Calculated properties

WSi2, step along [1-10] on the (110) surface, C11b structure, unreconstructed, one layer high, from the vicinal (3 3 -2) surface with terraces 11.7 Å wide, third lowest-energy edge termination in PBEsol at midway chemical potentials, whose least coordinated atom is W with 5 neighbours, with 1 fewer Si atom per period than the crystal and its terraces would have
functional: r2SCAN+rVV10 on rescaled PBEsol geometries
remark: such dipoles came out smaller than the few measured ones
electric dipole moment of one repeat length of step (positive for work function change ΔΦ < 0): 0.357 D

low-density amorphous structure of InGaZnO<sub>4</sub> at 5.53 grams per cubic centimetre, O atom (neighbours Zn at 2.02 Å (which has 4 O), In at 2.15 Å (6 O), In at 2.24 Å (6 O), In at 2.31 Å (5 O); 3.21 Å from the defect) at an O vacancy (charge +1; the missing O was bonded to 2 In and 1 Zn; nearest metals In at 2.1 Å, In at 2.1 Å, Zn at 2.7 Å, Zn at 3.6 Å and Zn at 3.7 Å)
functional: HSE06 on r2SCAN geometries
remark: a learned potential made the glass; it may ionize in a larger cell; this form is never the stable one in HSE06
integrated s spin density within the atom's PAW sphere: 0.005 electrons
n<sub>p</sub>↑ − n<sub>p</sub>↓ within the atomic PAW sphere: 0.032 electrons

C (space group Fd-3m), compressed along the [110] axis, cell otherwise free to relax
functional: r²SCAN
transverse strain ε_[001] under an applied compressive strain of 22.8%: 2.6 %
transverse strain ε_[001] under an applied compressive strain of 24%: 2.5 %
transverse strain ε_[001] under an applied compressive strain of 24.5%: 2.6 %
transverse strain ε_[001] under an applied compressive strain of 25%: 2.5 %
transverse strain ε_[001] under an applied compressive strain of 26%: 3.0 %

initially bare (10-10) surface of GaN after replacing 1.0 N per nm² with 3 Cl each, 0.99 nm^2 surface supercell
functional: r2SCAN+rVV10
remark: from a provisional projection
mean Cl-Ga ICOHP for added Cl bonded to 1 Ga: -7.24 eV
mean ICOBI per Cl–Ga bond, added Cl with 1 Ga neighbors: 0.92

OH-terminated α-cristobalite SiO<sub>2</sub>(101) with 4.9 OH nm⁻² as single silanols, reaction O-AlEt2* + NH2 → O-AlEt(CH2CH2)* + NH3 (hydrogen abstraction by a radical; following O-H* + AlEt3 → O-AlEt2* + C2H6; the grafted Al is bonded to one O and one OH of the surface), slab area 1.63 nm² per cell
functional: HSE06-D3(BJ)//r2SCAN+rVV10
lowest unoccupied eigenvalue of the final-state slab (E<sub>vac</sub> = 0, any gas-phase product removed): -1.44 eV

Mg and Zr co-doped wurtzite GaN (16.7% and 16.7% of cation sites, respectively), 0 GPa, one Ga<sub>32</sub>Mg<sub>8</sub>Zr<sub>8</sub>N<sub>48</sub> quasirandom supercell, spatially uniform +P to −P switching through P6_3/mmc
functional: r²SCAN
remark: the same calculation in r2SCAN+rVV10 missed its lab check; real films switch at far lower fields
forward intrinsic coercive field (maximum-slope estimate from the switching path): 22.4 MV/cm
E<sub>c</sub> (intrinsic, max. path slope, backward): 23.2 MV/cm

gaseous Ta(NEt)Et3
functional: PBE0-D3(BJ)
dipole moment: 0.73 D
highest occupied molecular orbital eigenvalue, ε<sub>HOMO</sub>: -6.67 eV
calculated HOMO-LUMO energy gap: 5.95 eV
zero-point vibrational energy: 685.6 kJ/mol
standard molar entropy S°_m(298 K): 566 J/(mol K)
harmonic wavenumber of the strongest infrared band: 1378 cm^-1

SiCl<sub>4</sub> adsorbed on fluorinated bixbyite In<sub>2</sub>O<sub>3</sub>(111) with 3.4 bridging F per nm², coverage 0.56 per nm², reacted: split into SiCl3 (on In and O) and Cl (on In), 1 Si-Cl bond opened
functional: ωB97M-V//r2SCAN+rVV10
remark: not checked against measurements; other products may be lower
reactive adsorption energy from the gas (negative if exothermic): -2.00 eV

the aqueous cleavage of the Si-N bond of SiF-NH at a corner of the cage Si4(NH)6, whose other corners bear H (a cluster model of silicon nitride) by HF, 3 further explicit waters, etchant at 1 mol/L, associative path
functional: LC-ωPBE-D3(BJ)/SMD//B3LYP-D4
remark: this method missed its lab check
G(reactant complex) − G(separated reactants) at 25 °C: 16.0 kJ/mol
ΔG‡(TS1) vs. separated reactants (Si–F formation, 25 °C): 31.5 kJ/mol
ΔG for forming the first intermediate, an adduct, from the separate reactants at 25 °C: -57.1 kJ/mol
G<sub>rel</sub> of intermediate 2 (adduct, 25 °C, reference: reactants at infinite separation): -49.3 kJ/mol
ΔG<sub>PC</sub> relative to isolated reactants (T = 25 °C): -118.7 kJ/mol

TaNF* dissociation into TaF* and N* on the N-terminated ε-TaN(10-11) surface
functional: harmonic transition-state theory on rev-vdW-DF2
remark: this method missed its lab check on barriers; the saddle has no imaginary mode on a rigid slab
log10 of the forward rate constant in s⁻¹ at 200 °C: -1.5
log10 of the forward rate constant in s⁻¹ at 300 °C: 1.0
log10 of the forward rate constant in s⁻¹ at 400 °C: 2.8
log10 of the site-normalized backward rate constant in s⁻¹ at unit coverages, 300 °C: 8.9

O<sub>2</sub>_i molecule in a-In-Ga-Zn-O at an In:Ga:Zn atomic ratio of 1:3:6, q = 0, molecular O<sub>2</sub> (S = 1), no metal–O bonds
functional: r²SCAN
remark: a learned potential made the glass
bond distance R_O–O: 1.210 Å
wavenumber of the highest harmonic normal mode of the defect in a frozen host: 1549 cm^-1
avg. Bader charge per atom of that O: -0.06 e

solution-phase oxidation by HO<sub>2</sub>⁻ of the Si–Si linkage in SiH<sub>2</sub>(OH)–Si(OH)<sub>3</sub> (a cluster mimicking silicon, with water as solvent), with 3 extra water molecules treated explicitly, 1 mol L⁻¹ etchant, oxidation via a multistep mechanism
functional: LC-ωPBE-D3(BJ)/SMD//B3LYP-D4
remark: this method missed its lab check; the change with temperature is unreliable
log10 of the pseudo-first-order Eyring rate constant per bond in s⁻¹ at 80 °C and 1 mol/L etchant: 4.9

clean Si(111)-2×2 with adatoms, reaction Ga(CH3)3(g) → Ga(CH3)2* + CH3* (dissociative adsorption; Ga(CH3)2 goes to the Si rest atom and CH3 to the Si adatom) at an adatom and the nearest rest atom (bare Si and bare Si), slab area 1.54 nm² per cell
functional: transition-state theory on rev-vdW-DF2//r2SCAN+rVV10
remark: r2SCAN+rVV10 missed its lab check on barriers
base-10 logarithm of the forward reaction rate constant (s⁻¹) from the adsorbed complex at 400 °C: 11.4
base-10 logarithm of the forward reaction rate constant (s⁻¹) from the adsorbed complex at 600 °C: 11.7
base-10 logarithm of the forward reaction rate constant (s⁻¹) from the adsorbed complex at 800 °C: 11.9
base-10 logarithm of the forward reaction rate constant (s⁻¹) from the adsorbed complex at 1000 °C: 12.1

bare Mo(110) versus amorphous Si<sub>3</sub>N<sub>4</sub> with 4.3 NH<sub>2</sub> and 4.3 NH per nm², initial uptake of MoCl5 after the inhibitor 1,2,4-triazole (100 Pa; a full layer wherever it stays), precursor supplied at 10 Pa
functional: transition-state theory on rev-vdW-DF2//r2SCAN+rVV10 (no better than guessing on published processes)
remark: this method missed its lab check on sticking probabilities; first steps on ideal surfaces, not a film's selectivity; one patch of a glass that a learned potential made; the limits are for a further step that takes 1 s or no time; the slab has a lower form; this approach missed its lab check on selectivity; uptake on Mo(110) may be too high; uptake on Si3N4 may be too high
lower bound on log10 of the ratio of uptake rates, Mo(110) to Si<sub>3</sub>N<sub>4</sub>, at 550 °C: 12.6
upper estimate of log10 of the uptake rate on Mo(110) relative to Si<sub>3</sub>N<sub>4</sub> at 550 °C: 16.0

CuAu-type In<sub>0.5</sub>Ga<sub>0.5</sub>As, migration of the manganese interstitial, an ordered alloy, path: the lowest for long-range travel within one plane, charge +2
functional: HSE06
remark: not checked against measurements
migration energy: 0.78 eV
migration volume (positive if pressure raises the barrier): 3.1 Å^3
strain derivative of the migration barrier for biaxial strain in the (001) plane (tensile positive): -16 meV/%
lower limit over orientations of the change in hopping barrier per unit tensile strain, uniaxially stressed along [100] of the tetragonal cell: -9 meV/%
largest (most positive) strain coefficient of the migration barrier over all orientations, uniaxial tension along tetragonal [100]: -7 meV/%

gaseous TeCl(NCO)⁻, doublet, anion of: chloro(isocyanato)tellurium
functional: ωB97X-D3(BJ)
Hirshfeld partial charge on tellurium: 0.03 e
Hirshfeld partial charge on chlorine: -0.48 e
Hirshfeld charge on the isocyanato ligand: -0.55 e
unpaired spin population on tellurium from Hirshfeld analysis: 0.86
unpaired spin population on chlorine from Hirshfeld analysis: 0.06
Hirshfeld spin population on the isocyanato ligand: 0.07